DFT results

Q: What does PBEsol give for Mn2Ga5 in P4/mbm (at 12 GPa)?
A: The computed band gap is 0.0 eV.

Q: What does HSE06 give for monoclinic NbFe2Co8 in C2/m, monoclinic ([010]–[100] shear strain: +5.4%)?
A: The computed band gap is 0.0 eV.

Task: estimate the M08-HX result for GeSc4Se7 in P-3m1 (+2.25% uniaxial strain along [11-20], other dimensions held).
Answer: computed band gap 3.7 eV

Task: estimate the HSE06 result for hexagonal AgHF2 in P6_3/mmc, hexagonal ((0001) biaxial strain, ε = +0.8%).
Answer: computed band gap 3.7 eV

Task: estimate the HSE06 result for monoclinic Sr2P2O2Se3 in C2/m, monoclinic.
Answer: computed band gap 1.1 eV

Task: estimate the r2SCAN result for Tl2AsBi in I-42d.
Answer: computed band gap 0.0 eV

Task: estimate the TPSSh result for trigonal Mg2SiSe4 in P-3m1, trigonal.
Answer: computed band gap 2.2 eV

Task: estimate the PBEsol result for rhombohedral KInCl3 in R3, rhombohedral.
Answer: computed band gap 1.9 eV

Task: estimate the DD-PBE0 result for orthorhombic PbMg2ZnTe4 in Pmm2, orthorhombic.
Answer: computed band gap 1.7 eV

Q: What does GLLB-SC give for wurtzite MgSe in P6_3mc, hexagonal (-1.5% axial strain in the [1-100] direction)?
A: The computed band gap is 5.1 eV.
Experimentally, unstrained MgSe (zinc blende, F-43m) has a band gap of 4.05 eV (300 K).

Q: What does r2SCAN+SOC give for fcc Fe (uniaxial ε_[110] = -1.5%, ε⊥ = 0)?
A: The computed band gap is 0.0 eV.
When unstrained Fe (gamma, Fm-3m) is measured, the band gap is 0 eV (metallic, no gap).

Task: estimate the r2SCAN result for NpNi2Ge2 in P4/mmm (+1% uniaxial strain along [001]).
Answer: computed band gap 0.0 eV

Q: What does HSE12s give for tetragonal RuCu3Al4 in P4/mmm, tetragonal?
A: The computed band gap is 0.0 eV.

Q: What does r2SCAN0 give for tetragonal Ag2MgSiO4 in I-4, tetragonal?
A: The computed band gap is 3.4 eV.

Q: What does HSE06 give for Al4AsSb3 in Pc?
A: The computed band gap is 1.6 eV.

Task: estimate the r2SCAN+rVV10 result for C4Cl3CoO4Ge in R3 (at 1 GPa).
Answer: computed band gap 3.3 eV